LAK + Boltzmann transport with a constant relaxation time run on alpha-WB (space group I41/amd), r2SCAN structure (remark: the same calculation in r2SCAN missed its lab check on Hall coefficients for a constant mean free path) finished: ordinary Hall coefficient R_0 at 295 K in a weak field parallel to a (negative for electron-like carriers) = -1.14 ×10⁻¹⁰ m³/C, ordinary weak-field Hall coefficient at 295 K with the field along the c axis (negative for electron-like carriers) = -0.476 ×10⁻¹⁰ m³/C, directionally averaged low-field Hall coefficient R_0 at T = 295 K = -0.920 ×10⁻¹⁰ m³/C
r2SCAN + Boltzmann transport with a constant mean free path run on CaZn2Si2 (space group I4/mmm), crystal structure from r2SCAN (remark: this method missed its lab check; a component's sign depends on the scattering that is assumed; the bands' parts of the mean Hall coefficient nearly cancel, so unequal scattering could change even its sign) finished: ordinary Hall coefficient R_0 at 295 K in a weak field parallel to a (negative for electron-like carriers) = 4.80 ×10⁻¹⁰ m³/C, ordinary weak-field Hall coefficient at 295 K with the field along the c axis (negative for electron-like carriers) = -2.32 ×10⁻¹⁰ m³/C, directionally averaged low-field Hall coefficient R_0 at T = 295 K = 2.43 ×10⁻¹⁰ m³/C
r2SCAN with spin–orbit coupling + Boltzmann transport with a constant mean free path run on ZrSb (space group P2_13), crystal structure from r2SCAN (remark: the same calculation in r2SCAN missed its lab check; the mean Hall coefficient's sign depends on the scattering that is assumed) finished: ordinary R_H at 295 K (low-field limit, negative if electron-like) = 0.754 ×10⁻¹⁰ m³/C
LAK + Boltzmann transport with a constant relaxation time run on TaReSi (space group Ima2), r²SCAN meta-GGA geometry, axes labelled b, a, c from longest to shortest (remark: the same calculation in r2SCAN missed its lab check on Hall coefficients for a constant mean free path) finished: ordinary Hall coefficient R_0 at 295 K in a weak field parallel to a (negative for electron-like carriers) = 9.24 ×10⁻¹⁰ m³/C, low-field ordinary Hall constant at 295 K for a field applied along the b direction (positive if hole-like) = -14.2 ×10⁻¹⁰ m³/C, ordinary weak-field Hall coefficient at 295 K with the field along the c axis (negative for electron-like carriers) = 4.20 ×10⁻¹⁰ m³/C, directionally averaged low-field Hall coefficient R_0 at T = 295 K = -0.259 ×10⁻¹⁰ m³/C
r2SCAN with spin–orbit coupling + Boltzmann transport with a constant mean free path run on La3TiSb5 (space group P63/mcm), r2SCAN structure (remark: the same calculation in r2SCAN missed its lab check; without dispersion, so weakly bound layers or chains may lie too far apart; the mean Hall coefficient's sign depends on the scattering that is assumed; so anisotropic that a polycrystal's value can lie far from the mean) finished: ordinary Hall coefficient R_0 at 295 K in a weak field parallel to a (negative for electron-like carriers) = 6.95 ×10⁻¹⁰ m³/C, ordinary weak-field Hall coefficient at 295 K with the field along the c axis (negative for electron-like carriers) = -27.6 ×10⁻¹⁰ m³/C, directionally averaged low-field Hall coefficient R_0 at T = 295 K = -4.56 ×10⁻¹⁰ m³/C
LAK + Boltzmann transport with a constant relaxation time run on MoRhP (space group Pnma), at the r2SCAN equilibrium geometry, lattice constants ordered b < a < c (remark: the same calculation in r2SCAN missed its lab check on Hall coefficients for a constant mean free path; the mean Hall coefficient's sign depends on the scattering that is assumed; so anisotropic that a polycrystal's value can lie far from the mean) finished: ordinary Hall coefficient R_0 at 295 K in a weak field parallel to a (negative for electron-like carriers) = 14.7 ×10⁻¹⁰ m³/C, low-field ordinary Hall constant at 295 K for a field applied along the b direction (positive if hole-like) = -15.3 ×10⁻¹⁰ m³/C, ordinary weak-field Hall coefficient at 295 K with the field along the c axis (negative for electron-like carriers) = 7.74 ×10⁻¹⁰ m³/C, directionally averaged low-field Hall coefficient R_0 at T = 295 K = 2.38 ×10⁻¹⁰ m³/C
PBEsol + Boltzmann transport with a constant mean free path run on RhGa3 (space group P4_2/mnm), crystal structure from r2SCAN (remark: the same calculation in r2SCAN missed its lab check; a component's sign depends on the scattering that is assumed) finished: ordinary Hall coefficient R_0 at 295 K in a weak field parallel to a (negative for electron-like carriers) = 8.84 ×10⁻¹⁰ m³/C, ordinary weak-field Hall coefficient at 295 K with the field along the c axis (negative for electron-like carriers) = -24.3 ×10⁻¹⁰ m³/C, directionally averaged low-field Hall coefficient R_0 at T = 295 K = -2.22 ×10⁻¹⁰ m³/C
HSE06 + Boltzmann transport with a constant relaxation time run on SrPdIn4 (space group Cmcm), structure optimized with r2SCAN, axes chosen so that b > c > a (remark: the same calculation in r2SCAN missed its lab check on Hall coefficients for a constant mean free path; a component's sign depends on the scattering that is assumed) finished: ordinary Hall coefficient R_0 at 295 K in a weak field parallel to a (negative for electron-like carriers) = -0.423 ×10⁻¹⁰ m³/C, low-field ordinary Hall constant at 295 K for a field applied along the b direction (positive if hole-like) = -0.029 ×10⁻¹⁰ m³/C, ordinary weak-field Hall coefficient at 295 K with the field along the c axis (negative for electron-like carriers) = 1.95 ×10⁻¹⁰ m³/C, directionally averaged low-field Hall coefficient R_0 at T = 295 K = 0.499 ×10⁻¹⁰ m³/C
r2SCAN with spin–orbit coupling + Boltzmann transport with a constant mean free path run on Zr5AgPb3 (space group P6_3/mcm), crystal structure from r2SCAN (remark: the same calculation in r2SCAN missed its lab check; the mean Hall coefficient's sign depends on the scattering that is assumed; so anisotropic that a polycrystal's value can lie far from the mean) finished: ordinary Hall coefficient R_0 at 295 K in a weak field parallel to a (negative for electron-like carriers) = -1.23 ×10⁻¹⁰ m³/C, ordinary weak-field Hall coefficient at 295 K with the field along the c axis (negative for electron-like carriers) = 4.87 ×10⁻¹⁰ m³/C, directionally averaged low-field Hall coefficient R_0 at T = 295 K = 0.805 ×10⁻¹⁰ m³/C
HSE06 + Boltzmann transport with a constant relaxation time run on Ru3Sn7 (space group Im-3m), crystal structure from r2SCAN (remark: the same calculation in r2SCAN missed its lab check on Hall coefficients for a constant mean free path) finished: ordinary R_H at 295 K (low-field limit, negative if electron-like) = 8.67 ×10⁻¹⁰ m³/C
HSE06 + Boltzmann transport with a constant mean free path run on Zr4Al3 (space group P6/mmm), crystal structure from r2SCAN (remark: the same calculation in r2SCAN missed its lab check; may not be converged) finished: ordinary Hall coefficient R_0 at 295 K in a weak field parallel to a (negative for electron-like carriers) = -0.148 ×10⁻¹⁰ m³/C, ordinary weak-field Hall coefficient at 295 K with the field along the c axis (negative for electron-like carriers) = 5.94 ×10⁻¹⁰ m³/C, directionally averaged low-field Hall coefficient R_0 at T = 295 K = 1.88 ×10⁻¹⁰ m³/C
r2SCAN + Boltzmann transport with a constant mean free path run on Sc2Au2Sn (space group P4/mbm), crystal structure from r2SCAN (remark: this method missed its lab check; the bands' parts of the mean Hall coefficient nearly cancel, so unequal scattering could change even its sign; so anisotropic that a polycrystal's value can lie far from the mean) finished: ordinary Hall coefficient R_0 at 295 K in a weak field parallel to a (negative for electron-like carriers) = -1.52 ×10⁻¹⁰ m³/C, ordinary weak-field Hall coefficient at 295 K with the field along the c axis (negative for electron-like carriers) = 8.48 ×10⁻¹⁰ m³/C, directionally averaged low-field Hall coefficient R_0 at T = 295 K = 1.82 ×10⁻¹⁰ m³/C
r2SCAN + Boltzmann transport with a constant mean free path run on LaRhZn (space group Pnma), r2SCAN structure, axes b < a < c (remark: this method missed its lab check; a component's sign depends on the scattering that is assumed; so anisotropic that a polycrystal's value can lie far from the mean) finished: ordinary Hall coefficient R_0 at 295 K in a weak field parallel to a (negative for electron-like carriers) = -9.04 ×10⁻¹⁰ m³/C, low-field ordinary Hall constant at 295 K for a field applied along the b direction (positive if hole-like) = -1.47 ×10⁻¹⁰ m³/C, ordinary weak-field Hall coefficient at 295 K with the field along the c axis (negative for electron-like carriers) = -0.802 ×10⁻¹⁰ m³/C, directionally averaged low-field Hall coefficient R_0 at T = 295 K = -3.77 ×10⁻¹⁰ m³/C
r2SCAN with spin–orbit coupling + Boltzmann transport with a constant relaxation time run on CaZnGe (space group P6_3/mmc), crystal structure from r2SCAN (remark: the same calculation in r2SCAN missed its lab check on Hall coefficients for a constant mean free path; the mean Hall coefficient's sign depends on the scattering that is assumed) finished: ordinary Hall coefficient R_0 at 295 K in a weak field parallel to a (negative for electron-like carriers) = 65.3 ×10⁻¹⁰ m³/C, ordinary weak-field Hall coefficient at 295 K with the field along the c axis (negative for electron-like carriers) = 362 ×10⁻¹⁰ m³/C, directionally averaged low-field Hall coefficient R_0 at T = 295 K = 164 ×10⁻¹⁰ m³/C
r2SCAN + Boltzmann transport with a constant relaxation time run on Zr2PdSb3 (space group P-4m2), crystal structure from r2SCAN (remark: this method missed its lab check on Hall coefficients for a constant mean free path; a component's sign depends on the scattering that is assumed; so anisotropic that a polycrystal's value can lie far from the mean) finished: ordinary Hall coefficient R_0 at 295 K in a weak field parallel to a (negative for electron-like carriers) = 7.05 ×10⁻¹⁰ m³/C, ordinary weak-field Hall coefficient at 295 K with the field along the c axis (negative for electron-like carriers) = -0.360 ×10⁻¹⁰ m³/C, directionally averaged low-field Hall coefficient R_0 at T = 295 K = 4.58 ×10⁻¹⁰ m³/C
PBEsol + Boltzmann transport with a constant mean free path run on TlMo3Te3 (space group P6_3/m), crystal structure from r2SCAN (remark: the same calculation in r2SCAN missed its lab check; without dispersion, so weakly bound layers or chains may lie too far apart; its Fermi surface is small, so slight doping could change this greatly; a component's sign depends on the scattering that is assumed; so anisotropic that a polycrystal's value can lie far from the mean; numerically unsure, as it hardly conducts in one direction) finished: ordinary Hall coefficient R_0 at 295 K in a weak field parallel to a (negative for electron-like carriers) = 1.17 ×10⁻¹⁰ m³/C, ordinary weak-field Hall coefficient at 295 K with the field along the c axis (negative for electron-like carriers) = -806 ×10⁻¹⁰ m³/C, directionally averaged low-field Hall coefficient R_0 at T = 295 K = -268 ×10⁻¹⁰ m³/C
r2SCAN with spin–orbit coupling + Boltzmann transport with a constant relaxation time run on Y11Ni4In9 (space group Cmmm), r²SCAN meta-GGA geometry, axes labelled b, a, c from longest to shortest (remark: the same calculation in r2SCAN missed its lab check on Hall coefficients for a constant mean free path; the mean Hall coefficient's sign depends on the scattering that is assumed; so anisotropic that a polycrystal's value can lie far from the mean) finished: ordinary Hall coefficient R_0 at 295 K in a weak field parallel to a (negative for electron-like carriers) = -3.96 ×10⁻¹⁰ m³/C, low-field ordinary Hall constant at 295 K for a field applied along the b direction (positive if hole-like) = -4.65 ×10⁻¹⁰ m³/C, ordinary weak-field Hall coefficient at 295 K with the field along the c axis (negative for electron-like carriers) = 5.71 ×10⁻¹⁰ m³/C, directionally averaged low-field Hall coefficient R_0 at T = 295 K = -0.967 ×10⁻¹⁰ m³/C
r2SCAN with spin–orbit coupling + Boltzmann transport with a constant mean free path run on Li2Pt (space group P6/mmm), r2SCAN structure (remark: the same calculation in r2SCAN missed its lab check; the lattice has imaginary phonons at 295 K in one or more functionals; a component's sign depends on the scattering that is assumed; so anisotropic that a polycrystal's value can lie far from the mean) finished: ordinary Hall coefficient R_0 at 295 K in a weak field parallel to a (negative for electron-like carriers) = -2.14 ×10⁻¹⁰ m³/C, ordinary weak-field Hall coefficient at 295 K with the field along the c axis (negative for electron-like carriers) = -4.13 ×10⁻¹⁰ m³/C, directionally averaged low-field Hall coefficient R_0 at T = 295 K = -2.80 ×10⁻¹⁰ m³/C
LAK + Boltzmann transport with a constant mean free path run on Sc3Cu4Si4 (space group Immm), r2SCAN-optimized geometry with lattice parameters a < b < c (remark: the same calculation in r2SCAN missed its lab check; a component's sign depends on the scattering that is assumed; so anisotropic that a polycrystal's value can lie far from the mean) finished: ordinary Hall coefficient R_0 at 295 K in a weak field parallel to a (negative for electron-like carriers) = 8.20 ×10⁻¹⁰ m³/C, low-field ordinary Hall constant at 295 K for a field applied along the b direction (positive if hole-like) = 1.98 ×10⁻¹⁰ m³/C, ordinary weak-field Hall coefficient at 295 K with the field along the c axis (negative for electron-like carriers) = 12.5 ×10⁻¹⁰ m³/C, directionally averaged low-field Hall coefficient R_0 at T = 295 K = 7.55 ×10⁻¹⁰ m³/C
LAK + Boltzmann transport with a constant relaxation time run on hcp Na, crystal structure from r2SCAN (remark: the same calculation in r2SCAN missed its lab check on Hall coefficients for a constant mean free path) finished: ordinary Hall coefficient R_0 at 295 K in a weak field parallel to a (negative for electron-like carriers) = -2.35 ×10⁻¹⁰ m³/C, ordinary weak-field Hall coefficient at 295 K with the field along the c axis (negative for electron-like carriers) = -2.36 ×10⁻¹⁰ m³/C, directionally averaged low-field Hall coefficient R_0 at T = 295 K = -2.35 ×10⁻¹⁰ m³/C
LAK + Boltzmann transport with a constant relaxation time run on K4P3 (space group Cmcm), r2SCAN-optimized geometry with lattice parameters a < b < c (remark: the same calculation in r2SCAN missed its lab check on Hall coefficients for a constant mean free path; without dispersion, so weakly bound layers or chains may lie too far apart; a component's sign depends on the scattering that is assumed; so anisotropic that a polycrystal's value can lie far from the mean; numerically unsure, as it hardly conducts in one direction) finished: ordinary Hall coefficient R_0 at 295 K in a weak field parallel to a (negative for electron-like carriers) = 107 ×10⁻¹⁰ m³/C, low-field ordinary Hall constant at 295 K for a field applied along the b direction (positive if hole-like) = -23.9 ×10⁻¹⁰ m³/C, ordinary weak-field Hall coefficient at 295 K with the field along the c axis (negative for electron-like carriers) = 4.91 ×10⁻¹⁰ m³/C, directionally averaged low-field Hall coefficient R_0 at T = 295 K = 29.3 ×10⁻¹⁰ m³/C
r2SCAN with spin–orbit coupling + Boltzmann transport with a constant relaxation time run on Zr3Cu4Si4 (space group Immm), r2SCAN-optimized geometry with lattice parameters a < b < c (remark: the same calculation in r2SCAN missed its lab check on Hall coefficients for a constant mean free path) finished: ordinary Hall coefficient R_0 at 295 K in a weak field parallel to a (negative for electron-like carriers) = -0.555 ×10⁻¹⁰ m³/C, low-field ordinary Hall constant at 295 K for a field applied along the b direction (positive if hole-like) = 4.09 ×10⁻¹⁰ m³/C, ordinary weak-field Hall coefficient at 295 K with the field along the c axis (negative for electron-like carriers) = 8.00 ×10⁻¹⁰ m³/C, directionally averaged low-field Hall coefficient R_0 at T = 295 K = 3.85 ×10⁻¹⁰ m³/C
r2SCAN with spin–orbit coupling + Boltzmann transport with a constant mean free path run on LaPtGa (space group Pnma), r2SCAN structure, axes b < a < c (remark: the same calculation in r2SCAN missed its lab check; the mean Hall coefficient's sign depends on the scattering that is assumed) finished: ordinary Hall coefficient R_0 at 295 K in a weak field parallel to a (negative for electron-like carriers) = -2.25 ×10⁻¹⁰ m³/C, low-field ordinary Hall constant at 295 K for a field applied along the b direction (positive if hole-like) = -0.880 ×10⁻¹⁰ m³/C, ordinary weak-field Hall coefficient at 295 K with the field along the c axis (negative for electron-like carriers) = -0.339 ×10⁻¹⁰ m³/C, directionally averaged low-field Hall coefficient R_0 at T = 295 K = -1.16 ×10⁻¹⁰ m³/C
LAK + Boltzmann transport with a constant mean free path run on LuSn2 (space group Cmcm), r²SCAN meta-GGA geometry, axes labelled b, a, c from longest to shortest (remark: the same calculation in r2SCAN missed its lab check; the mean Hall coefficient's sign depends on the scattering that is assumed) finished: ordinary Hall coefficient R_0 at 295 K in a weak field parallel to a (negative for electron-like carriers) = 0.681 ×10⁻¹⁰ m³/C, low-field ordinary Hall constant at 295 K for a field applied along the b direction (positive if hole-like) = -0.108 ×10⁻¹⁰ m³/C, ordinary weak-field Hall coefficient at 295 K with the field along the c axis (negative for electron-like carriers) = 0.223 ×10⁻¹⁰ m³/C, directionally averaged low-field Hall coefficient R_0 at T = 295 K = 0.265 ×10⁻¹⁰ m³/C
PBEsol + Boltzmann transport with a constant relaxation time run on IrTe2 (space group P-3m1), crystal structure from r2SCAN (remark: the same calculation in r2SCAN missed its lab check on Hall coefficients for a constant mean free path; without dispersion, so weakly bound layers or chains may lie too far apart; the mean Hall coefficient's sign depends on the scattering that is assumed) finished: ordinary Hall coefficient R_0 at 295 K in a weak field parallel to a (negative for electron-like carriers) = -0.228 ×10⁻¹⁰ m³/C, ordinary weak-field Hall coefficient at 295 K with the field along the c axis (negative for electron-like carriers) = -0.292 ×10⁻¹⁰ m³/C, directionally averaged low-field Hall coefficient R_0 at T = 295 K = -0.249 ×10⁻¹⁰ m³/C
r2SCAN + Boltzmann transport with a constant mean free path run on Heusler LiNi2Sn, crystal structure from r2SCAN (remark: this method missed its lab check; the lattice has imaginary phonons at 295 K in one or more functionals; the bands' parts of the mean Hall coefficient nearly cancel, so unequal scattering could change even its sign) finished: ordinary R_H at 295 K (low-field limit, negative if electron-like) = 0.100 ×10⁻¹⁰ m³/C
PBEsol + Boltzmann transport with a constant mean free path run on CaZn2Ge2 (space group I4/mmm), crystal structure from r2SCAN (remark: the same calculation in r2SCAN missed its lab check; a component's sign depends on the scattering that is assumed) finished: ordinary Hall coefficient R_0 at 295 K in a weak field parallel to a (negative for electron-like carriers) = 0.741 ×10⁻¹⁰ m³/C, ordinary weak-field Hall coefficient at 295 K with the field along the c axis (negative for electron-like carriers) = -3.29 ×10⁻¹⁰ m³/C, directionally averaged low-field Hall coefficient R_0 at T = 295 K = -0.604 ×10⁻¹⁰ m³/C
HSE06 + Boltzmann transport with a constant relaxation time run on Hf2Au (space group I4/mmm), crystal structure from r2SCAN (remark: the same calculation in r2SCAN missed its lab check on Hall coefficients for a constant mean free path) finished: ordinary Hall coefficient R_0 at 295 K in a weak field parallel to a (negative for electron-like carriers) = 8.83 ×10⁻¹⁰ m³/C, ordinary weak-field Hall coefficient at 295 K with the field along the c axis (negative for electron-like carriers) = 1.40 ×10⁻¹⁰ m³/C, directionally averaged low-field Hall coefficient R_0 at T = 295 K = 6.35 ×10⁻¹⁰ m³/C
HSE06 + Boltzmann transport with a constant relaxation time run on IrCuAl2 (space group Cmme), structure optimized with r2SCAN, axes chosen so that b > c > a (remark: the same calculation in r2SCAN missed its lab check on Hall coefficients for a constant mean free path; a component's sign depends on the scattering that is assumed; so anisotropic that a polycrystal's value can lie far from the mean) finished: ordinary Hall coefficient R_0 at 295 K in a weak field parallel to a (negative for electron-like carriers) = 99.5 ×10⁻¹⁰ m³/C, low-field ordinary Hall constant at 295 K for a field applied along the b direction (positive if hole-like) = 44.7 ×10⁻¹⁰ m³/C, ordinary weak-field Hall coefficient at 295 K with the field along the c axis (negative for electron-like carriers) = 44.8 ×10⁻¹⁰ m³/C, directionally averaged low-field Hall coefficient R_0 at T = 295 K = 63.0 ×10⁻¹⁰ m³/C
r2SCAN + Boltzmann transport with a constant mean free path run on Ca5Pt3 (space group I4/mcm), r2SCAN structure (remark: this method missed its lab check; the bands' parts of the mean Hall coefficient nearly cancel, so unequal scattering could change even its sign) finished: ordinary Hall coefficient R_0 at 295 K in a weak field parallel to a (negative for electron-like carriers) = 0.564 ×10⁻¹⁰ m³/C, ordinary weak-field Hall coefficient at 295 K with the field along the c axis (negative for electron-like carriers) = 0.651 ×10⁻¹⁰ m³/C, directionally averaged low-field Hall coefficient R_0 at T = 295 K = 0.593 ×10⁻¹⁰ m³/C
r2SCAN + Boltzmann transport with a constant mean free path run on Ca2N (space group R-3m), r2SCAN structure (remark: this method missed its lab check; without dispersion, so weakly bound layers or chains may lie too far apart; so anisotropic that a polycrystal's value can lie far from the mean) finished: ordinary Hall coefficient R_0 at 295 K in a weak field parallel to a (negative for electron-like carriers) = -2.37 ×10⁻¹⁰ m³/C, ordinary weak-field Hall coefficient at 295 K with the field along the c axis (negative for electron-like carriers) = -4.44 ×10⁻¹⁰ m³/C, directionally averaged low-field Hall coefficient R_0 at T = 295 K = -3.06 ×10⁻¹⁰ m³/C
HSE06 + Boltzmann transport with a constant relaxation time run on Lu2CoGa8 (space group P4/mmm), r2SCAN structure (remark: the same calculation in r2SCAN missed its lab check on Hall coefficients for a constant mean free path; so anisotropic that a polycrystal's value can lie far from the mean) finished: ordinary Hall coefficient R_0 at 295 K in a weak field parallel to a (negative for electron-like carriers) = -1.41 ×10⁻¹⁰ m³/C, ordinary weak-field Hall coefficient at 295 K with the field along the c axis (negative for electron-like carriers) = -3.44 ×10⁻¹⁰ m³/C, directionally averaged low-field Hall coefficient R_0 at T = 295 K = -2.09 ×10⁻¹⁰ m³/C